Calculated properties

crystal, symmetry, system, method, remark, result
Pt(111) with adsorbed CH2CHOH, -, -, rev-vdW-DF2, this method missed its lab check on binding energies, harmonic free energy of adsorption at 10 Pa and 200 °C -0.19 eV; harmonic free energy of adsorption at 10 Pa and 300 °C 0.07 eV; harmonic free energy of adsorption at 10 Pa and 400 °C 0.34 eV
amorphous SrTiO3, -, "reaction Sr-O + H2O → Sr-OH + H-O of one molecule with one Sr-O bond, at one 2.41 Å bond picked for a low product, with the attacked Sr bonded to 7 O, and the leaving O to 1 Ti and 3 Sr at angles of 98°, 112° and 116° to the bond", rev-vdW-DF2 on r2SCAN+rVV10 geometries, "barely checked against measurements; a learned potential made the glass; other bonds change too; probably about 0.2 eV too low, to judge by coupled cluster on molecules; the search is unsure in glasses with a metal; the attacked bond doesn't fully break", reaction barrier measured from the free molecule and the empty glass -0.42 eV; ΔE‡ relative to the molecule's lowest minimum beside the bond 0.57 eV
Si-O cleavage by aqueous HF/HCl in a SiF3-OSiH3 cluster representing SiO2, -, "3 more waters included explicitly, 1 mol dm⁻³ etchant with its components already associated, proceeds associatively", PBE0-D3(BJ)/SMD//B3LYP-D4, "this method missed its lab check; in ωB97M-V/SMD it lies below a neighboring minimum, so is no barrier from that side", "relative free energy of the second transition structure (H transfer) at 25 °C, with the sum of the isolated reactants set to zero 34.5 kJ mol⁻¹; Gibbs energy of the third activated complex (Si-O bond forming) minus the summed Gibbs energies of the individual reactants at 25 °C 39.9 kJ mol⁻¹"
Cl on an outer site of N in free-standing monolayer MoSi2N4, -, -, HSE06, "such sites, shapes and spins missed their lab check", "total magnetic moment (spin only) in charge state +2 0.0 μB; nearest-neighbor Cl–Si distance in charge state +2 2.30 angstrom; Bader partial charge on the Cl atom, cell charge +2 -0.78 e; total magnetic moment (spin only) in charge state 0 0.0 μB; nearest-neighbor Cl–Si distance in charge state 0 2.19 angstrom; Bader partial charge on the Cl atom, cell charge 0 -0.75 e"
MoP (molybdenum phosphide), "P-6m2, no. 187", "freestanding 2.39 nm thick membrane with (0001) surface orientation, made, 15-layer slab, Mo-terminated on both sides", r2SCAN, not checked against measurements, energy per atom relative to the bulk crystal at 0 K (excess atoms referenced to Mo metal) 0.251 eV per atom; 0 K surface excess energy per nominal area with a metallic Mo reservoir for off-stoichiometric atoms 3.33 J m-2
monoclinic HfO2, -, "Ir at an interstitial site (Ir_i), spin magnetic moments of 1 and 0 μB in charge states +2 and +1, respectively", HSE06, -, generalised configuration coordinate offset ΔQ between the +2 and +1 charge states 2.55 amu^½ Å; maximum ionic displacement between the +2 and +1 charge states 0.16 angstrom
"atomic Cl adsorbed on Ge(111), with one H on each top Ge atom", -, "coverage 0.80 per nm², reacted: HCl (with H from the surface, unbound)", ωB97M-V//r2SCAN+rVV10, not checked against measurements; other products may be lower, "reaction energy for chemisorption from the gas, with reaction at the surface (negative = exothermic) -1.37 eV"
3C-SiC, -, "substitutional Ge impurity at the C site (Ge_C), uncharged defects, concentration 1×10^20 cm^-3", PBEsol (partly with r2SCAN force constants) + T-matrix and Boltzmann transport, the same calculation in r2SCAN missed its lab check, average mass-only phonon-defect scattering rate at 2 THz 0.41 ns⁻¹; average mass-only phonon-defect scattering rate at 3 THz 2.8 ns⁻¹; average mass-only phonon-defect scattering rate at 4 THz 15 ns⁻¹; average mass-only phonon-defect scattering rate at 6 THz 220 ns⁻¹; average mass-only phonon-defect scattering rate at 8 THz 92 ns⁻¹; average mass-only phonon-defect scattering rate at 12 THz 66 ns⁻¹